{"formula": "Eu2NiCuAl4", "sg": "Pm", "xc": "PBEsol", "lattice constant a [Å]": 4.056, "lattice constant b [Å]": 6.998, "lattice constant c [Å]": 5.705, "density [g/cm³]": 5.859, "mean distance to the nearest neighbour [Å]": 2.567, "mean distance from Ni to its 6 nearest neighbours [Å]": 2.469}
{"formula": "rhombohedral Sr2Au6Zn3", "sg": "#167", "xc": "r2SCAN", "lattice constant a [Å]": 8.461, "lattice constant c [Å]": 21.78}